| Formula | Theory | Remark | Result |
|---|---|---|---|
| film of ZrOs on c-BN(110) | r²SCAN with HSE06 band edges | this method failed its lab check | Schottky barrier height for electrons 2.65 eV; Schottky barrier height for holes 3.14 eV |
| Gd5Si3 on Si(001), with segregated S | r²SCAN | - | interfacial energy -0.69 J/m² |